Calculated properties

Task: estimate the r²SCAN ΔSCF on r²SCAN+rVV10 geometries result for a surface Co atom (bonded to H and 9 Co, and to Ge of the adsorbate; 0.1 Å above the adsorbate-free surface's top heavy atom; one of 2 alike) beside the adsorbed product of the step GeH4 → GeH3* + H* on bare Co(0001) (coverage 1.19 per nm²) (remark: its lab check passed, but had no case like this; its calibration, in a metal, may not carry over; the product may have lower forms; about the mean of a spin-split line).
Answer: core-level Co 2p3/2 binding energy (from the Fermi level, calibrated to one measured line) 778.40 eV